Formula & Space group & Case & Functional & Remark & Result \\
\hline
YNiIn & P-62m & - & LAK & - & density of states within about 0.2 eV of the Fermi level 0.737 states/eV per atom \\
Hf$_{2}$TiS$_{4}$Se$_{2}$ & Cm & +0.5% equibiaxial strain in (001) & rev-vdW-DF2 & - & volume 22.1 Å³/atom \\
Ni$_{4}$RhAl$_{5}$ & P4/mmm & - & PBEsol & - & density of states within about 0.2 eV of the Fermi level 0.382 states/eV per atom \\
MnRu$_{5}$Co$_{6}$ & Cmmm & at the lattice parameters of MnFe$_{5}$Co$_{6}$ & PBEsol & - & mean distance to the nearest neighbour 2.430 Å; mean distance from the Ru site to its 12 nearest neighbours 2.466 Å \\
C40H24S2 & P-1 & at 2 GPa & rVV10 & - & mean electron effective mass 0.57 m_e \\
Cu2SiSe3 & Cc & - & HSE06 & - & calculated smallest direct gap 1.420 eV; hole mass (harmonic mean over directions) 0.330 m_e \\
wolframite-type gallium tantalate & - & +1% equibiaxial strain in (010) & PBEsol & - & energy relative to the unstrained cell 2.347 meV/atom; mean in-plane stress, positive in tension 3.522 GPa \\
Pb$_{4}$SnSe$_{2}$Te$_{3}$ & R$\bar{3}$m & - & CHGNet 0.3.0 (machine-learned potential) & - & volume 32.7 Å³/atom \\
Ti$_{2}$Ag & Cmmm & - & EAM (force field) & - & energy relative to the I4/mmm order 13.14 meV/atom \\
BaSrMgH6 & P3m1 & - & HSEsol & - & calculated smallest direct gap 3.826 eV \\
Ag6Si2O7 & P2/c & - & r2SCAN0 & doubtful: the cell may not be fully relaxed & onset of strong absorption (10 per μm) 3.675 eV; reflectance at 589 nm 12.72 %; extinction coefficient at 589 nm 0.000 \\
RhSeBr & P3m1 & - & r2SCAN+rVV10 & - & formation energy -0.66 eV/atom \\